## cubic HfCoIrZn [F4̄3m, cubic]
r2SCAN meta-GGA results
Co spin moment magnitude (with SOC): 1.25 μ_B

## Ti2IrSe6 [C2/m]
r2SCAN+rVV10 results
V_zz(Ti): -3.89 ×10²¹ V/m²
asymmetry parameter of the electric field gradient at Ti: 0.34
magnitude of e²qQ/h at the Ti site: 23.2 MHz
highest NQR transition frequency for Ti: 4.91 MHz

## cubic Ca₃Cu₄Al₄ [I4̄3m, cubic]
r2SCAN meta-GGA results
⟨V_Bader⟩(Ca): 15.4 Å3
⟨V_Bader⟩(Cu): 30.2 Å3
⟨V_Bader⟩(Al): 13.1 Å3

## C16H8Cl3Cu2N4S4Se4 [P-1]
r2SCAN+rVV10 results
nearest-neighbour bond length d(C–H): 1.08 Å
nearest-neighbour bond length d(C–N): 1.32 Å
distance between nearest carbon atoms: 1.34 Å
nearest-neighbour bond length d(C–S): 1.72 Å
nearest-neighbour bond length d(C–Se): 1.88 Å
nearest-neighbour bond length d(Cu–N): 1.95 Å